DFT (r2SCAN) gives Ag₂Ga₅ (R-3m) an interband ε2 (3 eV) of 7.7 and an interband ε2 (5 eV) of 2.0.
r2SCAN shifted to the HSE06 gap predicts that Ba₂Ga₆O₁₁ (Pnnm) has a refractive index at long wavelengths of 1.81, an electronic permittivity of 3.27, a refractive index at 589 nm of 1.84, a birefringence at long wavelengths of 0.002, a birefringence at 589 nm of 0.002 and a Abbe number of 44.
DFT (r2SCAN) gives TiCu3Ga (Cmcm) a formation energy of -0.19 eV per atom.
DFT (r2SCAN) predicts that In₅Ir₂Y (Immm) has a formation energy of -0.37 eV per atom.